Calculated properties

With DD-RSH-CAM, we obtain for interstitial Mn in monoclinic ZrO2 (P21/c) (remark: a lower state may be missing; this method missed its lab check on levels) a zero-phonon line (ZPL) for hole capture at q = +2 of 3.42 eV, a reorganisation energy λ for hole capture by a centre of charge +2 of 1.11 eV, an avg. phonon energy (h⁺ capture at q = +2) of 66 meV, a lower-bound Huang-Rhys factor for capture of a hole by the defect with charge +2 of 17.0, a classical nonradiative hole-trapping barrier (defect charge +2 before capture) of 1.19 eV and a PL peak position for radiative hole capture by the +2 charge state of 2.31 eV. With DD-RSH-CAM, we obtain for a Pt interstitial (Pt_i) in zinc-blende GaAs (remark: a lower state may be missing; this method missed its lab check on levels) a 0–0 transition energy for electron capture starting from charge state +1 of 1.41 eV. Calculations on Cr at the Al position (Cr_Al) in ordered In0.125Al0.875N (Cm) (atomically ordered alloy, substitution at the 4b Wyckoff site, 4 neighbouring N atoms, average site–N distance 1.89 Å) with HSE (remark: this method missed its lab check on levels) yield a 0–0 transition energy for electron capture starting from charge state +1 of 2.29 eV, a dFC (electron capture, initial charge state +1) of 0.87 eV, a mean energy of the phonons coupled to electron capture by a center of charge +1 of 91 meV, a HR factor S, lower limit (e⁻ capture, charge state +1) of 9.6, a classical electron capture barrier ΔEb (initial charge +1) of 0.58 eV and an emission maximum assuming radiative electron capture by a center of charge +1 of 1.42 eV. With HSE, we obtain for interstitial Cl in Si2CN4 (Aea2) (remark: a lower state may be missing; this method missed its lab check on levels) a 0–0 transition energy for electron capture starting from charge state 0 of 4.03 eV, a dFC (electron capture, initial charge state 0) of 1.37 eV, a mean energy of the phonons coupled to electron capture by a center of charge 0 of 73 meV, a classical electron capture barrier ΔEb (initial charge 0) of 1.28 eV, an emission maximum assuming radiative electron capture by a center of charge 0 of 2.66 eV and an emission linewidth at 300 K for electron capture by the 0 charge state of 0.79 eV. Calculations on Be at the B position (Be_B) in hexagonal BN with HSE (remark: not checked against measurements) yield a 0–0 transition energy for electron capture starting from charge state 0 of 4.70 eV, a dFC (electron capture, initial charge state 0) of 0.31 eV, a mean energy of the phonons coupled to electron capture by a center of charge 0 of 165 meV, a HR factor S, lower limit (e⁻ capture, charge state 0) of 1.9, a classical electron capture barrier ΔEb (initial charge 0) of 15.53 eV and an emission maximum assuming radiative electron capture by a center of charge 0 of 4.39 eV. With HSE, we obtain for interstitial Ag in hexagonal La2O3 (P-3m1) (remark: a lower state may be missing; this method missed its lab check on levels) a 0–0 transition energy for electron capture starting from charge state +2 of 4.50 eV, a dFC (electron capture, initial charge state +2) of 1.05 eV, a mean energy of the phonons coupled to electron capture by a center of charge +2 of 54 meV, a HR factor S, lower limit (e⁻ capture, charge state +2) of 19.6, a classical electron capture barrier ΔEb (initial charge +2) of 2.82 eV and an emission maximum assuming radiative electron capture by a center of charge +2 of 3.45 eV. Calculations on interstitial N in C (Fd-3m) with r²SCAN with HSE06 band edges (remark: a lower state may be missing) yield a zero-phonon line (ZPL) for hole capture at q = -1 of 4.04 eV, a reorganisation energy λ for hole capture by a centre of charge -1 of 0.05 eV and a PL FWHM (300 K, hole capture, initial charge -1) of 0.12 eV. With r²SCAN+rVV10 with HSE06 band edges, we obtain for interstitial W in γ-InSe (R3m) (remark: a lower state may be missing; an unsure finite-size correction) a zero-phonon line (ZPL) for hole capture at q = +2 of 0.64 eV. With HSE, we obtain for Mg at the Si position (Mg_Si) in beta-Si3N4 a 0–0 transition energy for electron capture starting from charge state -1 of 4.36 eV, a dFC (electron capture, initial charge state -1) of 0.89 eV, a mean energy of the phonons coupled to electron capture by a center of charge -1 of 92 meV, a HR factor S, lower limit (e⁻ capture, charge state -1) of 9.7, a classical electron capture barrier ΔEb (initial charge -1) of 3.36 eV and an emission maximum assuming radiative electron capture by a center of charge -1 of 3.47 eV. Calculations on Au on Si's site in GeSi3 (P-4m2) (an ordered alloy, on the 2g site with 2 Si + 2 Ge neighbours at a mean 2.38 Å) with DD-RSH-CAM (remark: this method missed its lab check on levels) yield a zero-phonon line (ZPL) for hole capture at q = -1 of 0.58 eV, a reorganisation energy λ for hole capture by a centre of charge -1 of 0.09 eV, an avg. phonon energy (h⁺ capture at q = -1) of 30 meV, a lower-bound Huang-Rhys factor for capture of a hole by the defect with charge -1 of 2.9, a classical nonradiative hole-trapping barrier (defect charge -1 before capture) of 0.71 eV and a PL peak position for radiative hole capture by the -1 charge state of 0.49 eV. Calculations on Ni on Ba's site in tetragonal BaTiO3 (P4mm) with r²SCAN with HSE06 band edges (remark: the perfect host is probably unstable at 0 K; this method missed its lab check on levels) yield a 0–0 transition energy for electron capture starting from charge state +1 of 1.74 eV, a dFC (electron capture, initial charge state +1) of 0.85 eV, a mean energy of the phonons coupled to electron capture by a center of charge +1 of 65 meV, a HR factor S, lower limit (e⁻ capture, charge state +1) of 13.2, a classical electron capture barrier ΔEb (initial charge +1) of 0.23 eV and an emission linewidth at 300 K for electron capture by the +1 charge state of 0.60 eV. With DD-RSH-CAM, we obtain for Si on O's site in α-Al2O3 (R-3c) a zero-phonon line (ZPL) for hole capture at q = +3 of 5.66 eV, a reorganisation energy λ for hole capture by a centre of charge +3 of 1.51 eV, an avg. phonon energy (h⁺ capture at q = +3) of 86 meV, a lower-bound Huang-Rhys factor for capture of a hole by the defect with charge +3 of 17.6, a classical nonradiative hole-trapping barrier (defect charge +3 before capture) of 2.85 eV and a PL peak position for radiative hole capture by the +3 charge state of 4.15 eV. Calculations on vanadium at the Hf position in ferroelectric orthorhombic HfO2 with r²SCAN with HSE06 band edges (remark: this method missed its lab check on levels) yield a 0–0 transition energy for electron capture starting from charge state 0 of 3.42 eV, a dFC (electron capture, initial charge state 0) of 1.35 eV, a mean energy of the phonons coupled to electron capture by a center of charge 0 of 68 meV, a HR factor S, lower limit (e⁻ capture, charge state 0) of 19.9, a classical electron capture barrier ΔEb (initial charge 0) of 0.80 eV and an emission linewidth at 300 K for electron capture by the 0 charge state of 0.76 eV. With r²SCAN with HSE06 band edges, we obtain for Sb at the Zn position (Sb_Zn) in ZnInGaO4 (R3m) (remark: an unsure finite-size correction; a charge may not be stable) a zero-phonon line (ZPL) for hole capture at q = +2 of 2.21 eV, a reorganisation energy λ for hole capture by a centre of charge +2 of 0.95 eV, an avg. phonon energy (h⁺ capture at q = +2) of 67 meV, a lower-bound Huang-Rhys factor for capture of a hole by the defect with charge +2 of 14.1, a classical nonradiative hole-trapping barrier (defect charge +2 before capture) of 0.42 eV and a PL FWHM (300 K, hole capture, initial charge +2) of 0.64 eV. With HSE, we obtain for Ga on W's site in 2H-WSe2 (P63/mmc) (remark: not checked against measurements) a 0–0 transition energy for electron capture starting from charge state 0 of 0.96 eV, a dFC (electron capture, initial charge state 0) of 0.07 eV, an emission maximum assuming radiative electron capture by a center of charge 0 of 0.89 eV and an emission linewidth at 300 K for electron capture by the 0 charge state of 0.14 eV. Calculations on interstitial Ar in 3C-SiC (F-43m) with r²SCAN with HSE06 band edges (remark: the carriers may be the host's own; a lower state may be missing) yield a zero-phonon line (ZPL) for hole capture at q = +1 of 1.41 eV, a reorganisation energy λ for hole capture by a centre of charge +1 of 0.33 eV, an avg. phonon energy (h⁺ capture at q = +1) of 85 meV, a lower-bound Huang-Rhys factor for capture of a hole by the defect with charge +1 of 3.8, a classical nonradiative hole-trapping barrier (defect charge +1 before capture) of 0.91 eV and a PL FWHM (300 K, hole capture, initial charge +1) of 0.41 eV. With HSE, we obtain for Cd on Ga's site in beta-Ga2O3 (C2/m) (on the 4i site with 6 O neighbours at a mean 2.00 Å) (remark: may be too shallow; not checked against measurements) a 0–0 transition energy for electron capture starting from charge state 0 of 3.26 eV, a dFC (electron capture, initial charge state 0) of 0.71 eV, a mean energy of the phonons coupled to electron capture by a center of charge 0 of 65 meV, a HR factor S, lower limit (e⁻ capture, charge state 0) of 10.9, a classical electron capture barrier ΔEb (initial charge 0) of 2.32 eV and an emission maximum assuming radiative electron capture by a center of charge 0 of 2.56 eV. Calculations on Pd at the Si position (Pd_Si) in quartz (SiO2) (P3221) with HSE yield a 0–0 transition energy for electron capture starting from charge state 0 of 5.11 eV, a dFC (electron capture, initial charge state 0) of 1.07 eV, a mean energy of the phonons coupled to electron capture by a center of charge 0 of 102 meV, a classical electron capture barrier ΔEb (initial charge 0) of 3.81 eV, an emission maximum assuming radiative electron capture by a center of charge 0 of 4.04 eV and an emission linewidth at 300 K for electron capture by the 0 charge state of 0.79 eV. With HSE, we obtain for interstitial Ti in wurtzite AlN (P63mc) (remark: a lower state may be missing; this method missed its lab check on levels) a 0–0 transition energy for electron capture starting from charge state +3 of 3.37 eV, a dFC (electron capture, initial charge state +3) of 0.84 eV, a mean energy of the phonons coupled to electron capture by a center of charge +3 of 90 meV, a HR factor S, lower limit (e⁻ capture, charge state +3) of 9.3, a classical electron capture barrier ΔEb (initial charge +3) of 1.89 eV and an emission maximum assuming radiative electron capture by a center of charge +3 of 2.52 eV. Calculations on W at the Cd position (W_Cd) in wurtzite CdS (P63mc) with HSE yield a zero-phonon line (ZPL) for hole capture at q = +1 of 1.78 eV, a reorganisation energy λ for hole capture by a centre of charge +1 of 0.48 eV, an avg. phonon energy (h⁺ capture at q = +1) of 35 meV, a lower-bound Huang-Rhys factor for capture of a hole by the defect with charge +1 of 13.7, a classical nonradiative hole-trapping barrier (defect charge +1 before capture) of 0.89 eV and a PL peak position for radiative hole capture by the +1 charge state of 1.30 eV. Calculations on a H interstitial (H_i) in cubic BP with DD-RSH-CAM (remark: not checked against measurements) yield a zero-phonon line (ZPL) for hole capture at q = 0 of 0.98 eV, a reorganisation energy λ for hole capture by a centre of charge 0 of 0.26 eV, an avg. phonon energy (h⁺ capture at q = 0) of 126 meV, a classical nonradiative hole-trapping barrier (defect charge 0 before capture) of 0.51 eV, a PL peak position for radiative hole capture by the 0 charge state of 0.72 eV and a PL FWHM (300 K, hole capture, initial charge 0) of 0.43 eV. With r²SCAN with HSE06 band edges, we obtain for a C interstitial (C_i) in α-AlF3 (R-3c) (remark: a lower state may be missing) a 0–0 transition energy for electron capture starting from charge state +1 of 6.08 eV, a dFC (electron capture, initial charge state +1) of 2.22 eV, a mean energy of the phonons coupled to electron capture by a center of charge +1 of 108 meV, a HR factor S, lower limit (e⁻ capture, charge state +1) of 20.6, a classical electron capture barrier ΔEb (initial charge +1) of 1.68 eV and an emission linewidth at 300 K for electron capture by the +1 charge state of 1.17 eV. Calculations on an Ag interstitial (Ag_i) in C-type Y2O3 with HSE (remark: a lower state may be missing; the carriers may be the host's own; this method missed its lab check on levels) yield a 0–0 transition energy for electron capture starting from charge state +2 of 4.79 eV, a dFC (electron capture, initial charge state +2) of 1.19 eV, a mean energy of the phonons coupled to electron capture by a center of charge +2 of 60 meV, a HR factor S, lower limit (e⁻ capture, charge state +2) of 19.7, a classical electron capture barrier ΔEb (initial charge +2) of 2.71 eV and an emission maximum assuming radiative electron capture by a center of charge +2 of 3.60 eV. With DD-RSH-CAM, we obtain for Zr on B's site in cubic BAs (F-43m) (remark: this method missed its lab check on levels) a zero-phonon line (ZPL) for hole capture at q = 0 of 1.26 eV, a reorganisation energy λ for hole capture by a centre of charge 0 of 0.23 eV, an avg. phonon energy (h⁺ capture at q = 0) of 32 meV, a lower-bound Huang-Rhys factor for capture of a hole by the defect with charge 0 of 7.2, a classical nonradiative hole-trapping barrier (defect charge 0 before capture) of 1.14 eV and a PL peak position for radiative hole capture by the 0 charge state of 1.03 eV. Calculations on a Cr interstitial (Cr_i) in ordered InAs0.25P0.75 (P-43m) (ordered alloy) with DD-RSH-CAM (remark: a lower state may be missing; a charge may not be stable; this method missed its lab check on levels) yield a 0–0 transition energy for electron capture starting from charge state +2 of 0.89 eV. With r²SCAN with HSE06 band edges, we obtain for Au at the Ga position (Au_Ga) in wurtzite GaN a zero-phonon line (ZPL) for hole capture at q = -1 of 1.70 eV, a reorganisation energy λ for hole capture by a centre of charge -1 of 0.39 eV, an avg. phonon energy (h⁺ capture at q = -1) of 53 meV, a lower-bound Huang-Rhys factor for capture of a hole by the defect with charge -1 of 7.4, a classical nonradiative hole-trapping barrier (defect charge -1 before capture) of 1.10 eV and a PL FWHM (300 K, hole capture, initial charge -1) of 0.38 eV. With DD-RSH-CAM, we obtain for Li at the Zn position (Li_Zn) in wurtzite ZnO (remark: a lower state may be missing; this method missed its lab check on levels) a 0–0 transition energy for electron capture starting from charge state 0 of 2.56 eV, a dFC (electron capture, initial charge state 0) of 1.35 eV, a mean energy of the phonons coupled to electron capture by a center of charge 0 of 44 meV, a HR factor S, lower limit (e⁻ capture, charge state 0) of 30.9, a classical electron capture barrier ΔEb (initial charge 0) of 0.27 eV and an emission maximum assuming radiative electron capture by a center of charge 0 of 1.21 eV. With r²SCAN with HSE06 band edges, we obtain for a C interstitial (C_i) in CaF2 (Fm-3m) (remark: a lower state may be missing) a 0–0 transition energy for electron capture starting from charge state +1 of 4.84 eV and a dFC (electron capture, initial charge state +1) of 4.91 eV. With r²SCAN with HSE06 band edges, we obtain for a Cu interstitial (Cu_i) in rhombohedral LiNbO3 (R3c) (remark: a lower state may be missing; the guest may have taken a host atom's site) a zero-phonon line (ZPL) for hole capture at q = +1 of 2.93 eV, a reorganisation energy λ for hole capture by a centre of charge +1 of 1.08 eV, an avg. phonon energy (h⁺ capture at q = +1) of 47 meV, a lower-bound Huang-Rhys factor for capture of a hole by the defect with charge +1 of 23.2, a classical nonradiative hole-trapping barrier (defect charge +1 before capture) of 0.79 eV and a PL FWHM (300 K, hole capture, initial charge +1) of 0.62 eV. Calculations on vanadium at the Ti position in rutile TiO2 with HSE (remark: a charge may not be stable; this method missed its lab check on levels) yield a 0–0 transition energy for electron capture starting from charge state +1 of 1.74 eV, a dFC (electron capture, initial charge state +1) of 1.37 eV, a mean energy of the phonons coupled to electron capture by a center of charge +1 of 79 meV, a HR factor S, lower limit (e⁻ capture, charge state +1) of 17.4 and a classical electron capture barrier ΔEb (initial charge +1) of 0.03 eV. Calculations on interstitial Cu in rutile SnO2 (P42/mnm) with DD-RSH-CAM (remark: a lower state may be missing; the carriers may be the host's own; a charge may not be stable; this method missed its lab check on levels) yield a 0–0 transition energy for electron capture starting from charge state +3 of 3.71 eV, a dFC (electron capture, initial charge state +3) of 1.26 eV, a mean energy of the phonons coupled to electron capture by a center of charge +3 of 66 meV, a HR factor S, lower limit (e⁻ capture, charge state +3) of 19.1, a classical electron capture barrier ΔEb (initial charge +3) of 1.20 eV and an emission maximum assuming radiative electron capture by a center of charge +3 of 2.45 eV. With HSE, we obtain for Rh at the In position (Rh_In) in bixbyite In2O3 (Ia-3) (Wyckoff 8a site, 6-fold coordinated by O, mean neighbour distance 2.18 Å) a zero-phonon line (ZPL) for hole capture at q = 0 of 1.39 eV, a reorganisation energy λ for hole capture by a centre of charge 0 of 0.66 eV, an avg. phonon energy (h⁺ capture at q = 0) of 62 meV, a lower-bound Huang-Rhys factor for capture of a hole by the defect with charge 0 of 10.5, a classical nonradiative hole-trapping barrier (defect charge 0 before capture) of 0.20 eV and a PL peak position for radiative hole capture by the 0 charge state of 0.73 eV.